{"formula": "regular Si-Si bond + F, near the SiO₂/Si₀.₅Ge₀.₅(001) interface (Si₀.₅Ge₀.₅ strained to Si)", "case": "d_int = 1.6 Å (in Si₀.₅Ge₀.₅, from interface #1)", "xc": "HSE06", "remark": "one site in one model; not checked against measurements", "F binding energy (positive if bound) relative to interstitial F 8.4 Å into Si₀.₅Ge₀.₅, Fermi level at the Si₀.₅Ge₀.₅ VBM [eV]": 1.14, "Eb (positive = bound) vs. F_i at 8.4 Å depth in Si₀.₅Ge₀.₅, EF = (EV + EC)/2 of Si₀.₅Ge₀.₅ [eV]": 1.12}